DFT results

## aqueous [OsO4(OH)2]²⁻, distorted octahedral, singlet
B3LYP-D4/C-PCM with no outer waters results
shortest bond length from Os to oxo: 1.749 Å
longest bond length from Os to oxo: 1.776 Å
bond length R(Os–OH): 2.130 angstrom